DFT results

Calculations on HgAg<sub>2</sub>GeSe<sub>2</sub>S<sub>2</sub> (C2) with r2SCAN+rVV10 yield an incompressibility of 41 GPa.
With r²SCAN, we obtain for VHf<sub>16</sub>Sc<sub>7</sub>N<sub>16</sub> (Fmmm) a formation energy from the elements of -1.55 eV/atom.
Calculations on a (110)-oriented surface of spinel V<sub>2</sub>AlO<sub>4</sub> (Fd-3m) with r²SCAN yield a γ<sub>surf</sub> of 1.90 J/m².
Calculations on SnGaV<sub>6</sub> (Pm-3) with r²SCAN yield a ρ<sub>calc</sub> of 6.86 g/cm3, a formation energy with respect to competing phases of 35 meV per atom, a crystal binding energy relative to isolated atoms of 4.44 eV/atom and a DOS at E<sub>F</sub> of 0.83 per eV per atom.
Calculations on Ag<sub>2</sub>Ba<sub>2</sub>Te<sub>3</sub> (C2/m) with r2SCAN+rVV10 yield a rigidity modulus of 17 GPa and a Young's modulus of elasticity of 45 GPa.
Calculations on a (120)-oriented surface of orthorhombic perovskite GaYO<sub>3</sub> with r²SCAN yield a γ<sub>surf</sub> of 1.54 J/m².
Calculations on TiAlFeO<sub>5</sub> (C2/m) with r2SCAN+U yield an incompressibility of 195 GPa.
With r²SCAN, we obtain for V<sub>8</sub>KO<sub>14</sub> (Pmc2<sub>1</sub>) a rigidity modulus of 85 GPa and a Young's modulus of elasticity of 214 GPa.
With r2SCAN+U, we obtain for CoCu<sub>2</sub>O<sub>4</sub> (Fd-3m) an average volume per atom of 10.0 A^3/atom.
With PBEsol, we obtain for a (100)-oriented surface of OsLaGe<sub>3</sub> (I4mm) a γ<sub>surf</sub> of 1.31 J/m².
Calculations on a (100)-oriented surface of Zr<sub>8</sub>C<sub>2</sub>O (C2/m) with r²SCAN yield an electron work function of 3.47 eV.
With r²SCAN, we obtain for a (11-22)-oriented surface of AgLuGe (P-62m) a γ<sub>surf</sub> of 1.42 J/m².
With r2SCAN+U+rVV10, we obtain for Ti2V4O9 (P-3c1) a maximum local magnetic moment of 1.83 μB, a μ<sub>0M</sub> of 0.00 T and a min(E<sub>non</sub>-FM) − E<sub>FM</sub> of -86 meV per magnetic atom.
With r²SCAN, we obtain for GaAsO<sub>4</sub> (Cmmm) (remark: no self-trapped carrier was found) an E<sub>ST</sub> (electron) of 0.00 eV.
Calculations on the (331) surface of Tb2Ti2O7 (Fd-3m) with r²SCAN yield a γ<sub>surf</sub> of 1.23 J/m².
With r²SCAN, we obtain for ordered W<sub>0.5</sub>Mo<sub>0.5</sub> (Fd-3m) a formation energy from the elements of 0.00 eV/atom.
With r²SCAN, we obtain for MnMgLi<sub>3</sub>N<sub>3</sub> (R-3) an average volume per atom of 9.8 A^3/atom.
Calculations on InSc<sub>3</sub>S<sub>6</sub> (I4<sub>1</sub>/amd) with r²SCAN yield a formation energy from the elements of -1.83 eV/atom.
Calculations on Pb<sub>2</sub>PdNa<sub>6</sub> (R-3m) with r²SCAN yield an average volume per atom of 28.2 A^3/atom.
Calculations on AlSc<sub>3</sub>C<sub>3</sub> (Pmma) (face: (1 0 1)) with r2SCAN+rVV10 yield a (101) surface energy (lowest-energy termination) of 1.43 J/m² and a work function of the most stable (101) termination of 3.74 eV.
With r2SCAN+rVV10, we obtain for CaCs<sub>4</sub>I<sub>6</sub> (R-3c) a formation energy from the elements of -1.82 eV/atom.
Calculations on Nb<sub>4</sub>Bi<sub>5</sub>NaO<sub>18</sub> (Cm) with r2SCAN+rVV10 yield an average volume per atom of 13.3 A^3/atom.
Calculations on Cu4TiTe4 (P-43m) with r²SCAN yield a magnetic moment per atom of 0.00 μ_B/atom.
With r²SCAN, we obtain for Ir<sub>4</sub>LaB<sub>4</sub> (P4<sub>2</sub>/n) an incompressibility of 242 GPa.